Calculated properties

Formula	Case	Method	Remark	Result
missing O atom near the interface of amorphous La$_{2}$O$_{3}$ with amorphous HfO$_{2}$	at a depth of 1.2 Å in amorphous HfO$_{2}$ from interface 2, with 3 Hf and 1 La nearest neighbors	HISS	one site in one model; a metastable level in HSE06; the glass itself may hold the carrier; the same calculation in HSE06 missed its lab check	(+1/0) charge transition level above the VBM of amorphous La$_{2}$O$_{3}$ 4.42 eV
missing O atom near the interface of amorphous La$_{2}$O$_{3}$ with amorphous SiO$_{2}$	2.2 Å from interface 2 in a-La$_{2}$O$_{3}$, coordinated by 4 La	HSE06	one site in one model; the glass itself may hold the carrier; a nearby site is lower; a lower state of another sort isn't counted; not converged with the cell's size; a lower structure may be missing; this method missed its lab check	(+2/+1) charge transition level above the VBM of amorphous La$_{2}$O$_{3}$ 3.80 eV; E$_{C}$ − E$_{t}$ (+2/+1, a-La$_{2}$O$_{3}$) 0.92 eV; (+2/+1) charge transition level above the VBM of amorphous SiO$_{2}$ 5.93 eV; E$_{C}$ − E$_{t}$ (+2/+1, a-SiO$_{2}$) 1.55 eV